| compound | symmetry | system | theory | remark | result |
|---|---|---|---|---|---|
| rhombohedral K2MnW3O12 | R-3m, #166 | - | r2SCAN + SOC | - | Mn orbital moment for magnetization along the a axis -0.029 μB |
| triclinic niobium pentoxide | P1, #1 | W_Nb, lattice site 1a (0.71 0.47 0.0), growth environment most favourable for its incorporation | r2SCAN with HSE06 band edges | further charges may be stable | defect formation energy E^f for a mid-gap Fermi level -1.35 eV |
| monoclinic Ca2Ag2Au | C2/m, #12 | - | DFT-r2SCAN | - | Vzz at the Au nucleus -14.7 ×10²¹ V/m²; quadrupole asymmetry parameter for gold 0.78; absolute value of the nuclear quadrupole coupling constant of gold 194 MHz; highest nuclear quadrupole resonance frequency of gold 106 MHz |
| monoclinic Li3NdBi2S6 | C2/m, #12 | - | DFT-HSE06 | 4f levels left out | computed fundamental gap including spin–orbit effects 2.04 eV; computed Eg^dir (with SOC) 2.34 eV |
| orthorhombic FeCo3 | Imma, #74 | - | r2SCAN + SOC | - | Fe orbital moment for magnetization along the b axis 0.051 μB; Fe orbital moment for magnetization along the a axis 0.051 μB |
| monoclinic zirconia | - | C_Zr | r2SCAN with HSE06 band edges | further charges may be stable | donor level (+1/0) above Ev 0.93 eV; donor level (+1/0) below Ec 4.28 eV; transition level (0/-2) above Ev 4.32 eV; transition level (0/-2) below Ec 0.88 eV; triple acceptor level (-2/-3) above Ev 4.67 eV; triple acceptor level (-2/-3) below Ec 0.54 eV |
| orthorhombic Y2CoPtAl4 | Amm2, #38 | - | DFT-r2SCAN | - | Vzz at the Pt nucleus 8.95 ×10²¹ V/m²; quadrupole asymmetry parameter for platinum 0.06 |
| triclinic Li3Co2Fe2O8 | P-1, #2 | - | r2SCAN+U | - | electron DOS effective mass 9.3 m_0; NC (300 K) 7.1e+20 cm^-3; energy of the next same-spin conduction band above the lowest conduction band 0.01 eV; valence-band hole effective mass 3.7 m_0; valence band DOS mass 4.9 m_0; valence band effective density of states Nv at 300 K 2.8e+20 cm^-3 |
| La3MgPt2AuIn2 | Amm2 | - | DFT-r2SCAN | - | Vzz at the Au nucleus -7.86 ×10²¹ V/m²; quadrupole asymmetry parameter for gold 0.29; absolute value of the nuclear quadrupole coupling constant of gold 104 MHz; highest nuclear quadrupole resonance frequency of gold 52.7 MHz |
| orthorhombic hafnium diphosphide | Pnma, #62 | - | r2SCAN + SOC | The undoped crystal's own electrons and holes change the coefficient by 10 μV/K or more up to 10²¹ per cm³ at 300 K, up to 10²¹ at 600 K and up to 10²¹ at 900 K, and the second set's often at heavier doping and lower temperature too. Those values, of which some even have their sign reversed, hang on the overlap, and on giving electrons and holes the same relaxation time. r2SCAN can close a real gap. HSE06 gives these bands no gap | thermoelectric power of the undoped crystal at 300 K with density-of-states scattering 14 μV K⁻¹; thermoelectric power of the undoped crystal at 600 K with density-of-states scattering 13 μV K⁻¹ |
| CuCoOS | P21/m | - | r2SCAN + SOC | - | S orbital moment for magnetization along the b axis 0.004 μB |
| AuSn(0001) (P63/mmc)/InAs(111)A (F-43m) | - | - | r2SCAN+rVV10 | - | dipole-induced potential shift at the interface -0.94 eV |
| tetragonal K2SrOsO6 | I4/m, #87 | - | DFT-r2SCAN | - | Vzz at the Os nucleus 1.19 ×10²¹ V/m²; quadrupole asymmetry parameter for osmium 0.00; absolute value of the nuclear quadrupole coupling constant of osmium 24.8 MHz; highest nuclear quadrupole resonance frequency of osmium 12.4 MHz |
| orthorhombic HgCd2Te3 | Cmc21, #36 | Mn_Cd, under the most favorable growth conditions for the defect | r2SCAN+rVV10 with HSE06 band edges | - | formation energy (charge 0, Fermi level at VBM) 0.06 eV |
| Ba2IrO4 | P4/mmm | - | DFT-r2SCAN | - | Vzz at the Ir nucleus 50.5 ×10²¹ V/m²; quadrupole asymmetry parameter for iridium 0.00 |
| orthorhombic Sc4Ni3Ir | Pmmm, #47 | 193Ir Mössbauer parameters | DFT-r2SCAN | - | nuclear quadrupole splitting of Ir -0.95 mm/s; Vzz at the Ir nucleus -5.90 ×10²¹ V/m²; quadrupole asymmetry parameter for iridium 0.54 |
| monoclinic Ag3IrF7 | Cm, #8 | - | DFT-r2SCAN | - | Ir spin moment magnitude (with SOC) 0.06 μB; total spin magnetization with SOC 0.13 μB per formula unit |
| GaN/Ga0.8125In0.1875N heterojunction on GaN(0001) | - | - | HSE06 + SOC | this method failed a lab check: barrier for holes | VBO (GaN relative to Ga0.8125In0.1875N) -0.193 eV |
| monoclinic aluminum tantalate | C2/m, #12 | V_Ta, under the most favorable growth conditions for the defect | r2SCAN with HSE06 band edges | - | formation energy (charge +3, Fermi level at VBM) 4.75 eV |
| tetragonal La5GaTe8 | I-4, #82 | - | r2SCAN + SOC | The undoped crystal's own electrons and holes change the coefficient by 10 μV/K or more up to 10¹⁸ per cm³ at 900 K, and the second set's often at heavier doping and lower temperature too. Those values hang on the gap, and on giving electrons and holes the same relaxation time. r2SCAN usually makes a gap too narrow. HSE06 gives these bands a gap of 1.38 eV | intrinsic thermopower at 600 K -31 μV K⁻¹ |
| rhombohedral MgIr2Zn6 | R-3m, #166 | 193Ir Mössbauer parameters | DFT-r2SCAN | - | nuclear quadrupole splitting of Ir -1.24 mm/s; Vzz at the Ir nucleus -8.03 ×10²¹ V/m²; quadrupole asymmetry parameter for iridium 0.00 |
| hexagonal Hf3PtAu2Zn3 | P-62m, #189 | 197Au Mössbauer parameters | DFT-r2SCAN | - | nuclear quadrupole splitting of Au 2.66 mm/s; Vzz at the Au nucleus 25.1 ×10²¹ V/m²; quadrupole asymmetry parameter for gold 0.00 |
| orthorhombic TaNiTe5 | Cmcm, #63 | - | r2SCAN + SOC | The undoped crystal's own electrons and holes change the coefficient by 10 μV/K or more up to 10²¹ per cm³ at 300 K, up to 10²¹ at 600 K and up to 10²¹ at 900 K, and the second set's often at heavier doping and lower temperature too. Those values, of which some even have their sign reversed, hang on the overlap, and on giving electrons and holes the same relaxation time. r2SCAN can close a real gap. HSE06 gives these bands no gap | thermoelectric power of the undoped crystal at 600 K with density-of-states scattering -4 μV K⁻¹; thermoelectric power of the undoped crystal at 900 K with density-of-states scattering -9 μV K⁻¹ |
| orthorhombic Y3Mg2Ni2 | Cmmm, #65 | - | DFT-r2SCAN | - | Vzz at the Mg nucleus -0.68 ×10²¹ V/m²; quadrupole asymmetry parameter for magnesium 0.22; absolute value of the nuclear quadrupole coupling constant of magnesium 3.27 MHz; highest nuclear quadrupole resonance frequency of magnesium 0.973 MHz |